According to r²SCAN, the (001) face of barium zinc oxide (BaZn$_2$O$_3$) [Immm] (outermost layer BaO, subsurface Zn, from the bulk band edges) has an E$_{vac}$ − E$_{VBM}$ of 3.0 eV.
According to HSE06, the (110) face of ordered Mg$_{0.125}$Cd$_{0.875}$Te [F-43m] (outermost layer a half layer of Cd$_4$Te$_4$, subsurface MgCd$_3$Te$_4$, from the bulk band edges) has an E$_{vac}$ − E$_{VBM}$ of 6.0 eV.
At the HSE06 level, the (100) face of ordered AlSb$_{0.25}$As$_{0.75}$ [P-43m] (outermost layer a half layer of Al, subsurface SbAs, from the bulk band edges) shows an E$_{vac}$ − E$_{VBM}$ of 5.5 eV.
According to r²SCAN, the (001) face of yttrium tungsten oxide (Y$_2$WO$_6$) [P2$_1$2$_1$2$_1$] (outermost layer 2 O, subsurface O, from the bulk band edges) has an E$_{vac}$ − E$_{VBM}$ of 8.2 eV.
At the HSE06 level, the (210) surface of CdZn3S4 [P-43m] (ending in Cd (out of CdZn) over S, half a plane of Zn and S, from the bulk band edges) shows an E$_{vac}$ − E$_{VBM}$ of 6.0 eV.
According to r²SCAN+U, the (10-14) face of rhodochrosite (CMnO$_3$) (outermost layer O, subsurface MnCO, from the bulk band edges) has an E$_{vac}$ − E$_{VBM}$ of 6.4 eV.
At the HSE06 level, the (001) face of AsMg$_2$P$_3$Sn$_2$ [C2] (outermost layer a half layer of As, subsurface Mg, from the bulk band edges) shows an E$_{vac}$ − E$_{VBM}$ of 5.1 eV.
According to r²SCAN+rVV10, an AsBr3Ca3(1 0 0) slab [Pm-3m, no. 221] (top layer CaBr2, then Ca2AsBr, from the bulk band edges) has an E$_{vac}$ − E$_{VBM}$ of 4.2 eV.
At the r²SCAN+rVV10 level, the (110) face of I$_4$O$_{12}$Pu [P4$_2$/n] (outermost layer O, subsurface I$_2$O$_2$, from the bulk band edges) shows an E$_{vac}$ − E$_{VBM}$ of 7.7 eV.
At the HSE06 level, the (201) surface of Sr2ZnGe2OS6 [P-421m] (ending in S over S, from the bulk band edges) shows an E$_{vac}$ − E$_{VBM}$ of 7.1 eV.
According to HSE06, the (201) surface of Mg2CoH5 [P4/nmm] (ending in 2 H (out of CoH4) over half a plane of Mg2H2, CoH2 (out of CoH4) and 2 Mg, from the bulk band edges) has an E$_{vac}$ − E$_{VBM}$ of 4.0 eV.
At the r²SCAN level, the (110) face of magnesium gallium sulfide (MgGa$_2$S$_4$) [C2/c] (outermost layer S (out of GaS), subsurface Ga (out of GaS), S (out of GaS), Ga (out of GaS) and S, from the bulk band edges) shows an E$_{vac}$ − E$_{VBM}$ of 6.4 eV.
At the r²SCAN+U level, the (01-1) face of strontium vanadium oxide (SrV$_4$O$_{10}$) [P-1] (outermost layer O (out of VO), subsurface V (out of VO) and O, from the bulk band edges) shows an E$_{vac}$ − E$_{VBM}$ of 5.6 eV.
According to r²SCAN, the (010) surface of BaSr2O3 [Immm] (ending in BaSr2O3 over BaSr2O3, from the bulk band edges) has an E$_{vac}$ − E$_{VBM}$ of 3.5 eV.
According to HSE06, the (001) face of strontium rhodium oxide (SrRh$_2$O$_4$) [Pmmn] (outermost layer a half layer of O, subsurface a half layer of Rh, Sr, a half layer of O and 4 O, from the bulk band edges) has an E$_{vac}$ − E$_{VBM}$ of 6.7 eV.
At the HSE06 level, the (100) face of BCCl$_2$NSr$_3$ [Pnma] (outermost layer Cl, subsurface Cl, from the bulk band edges) shows an E$_{vac}$ − E$_{VBM}$ of 4.9 eV.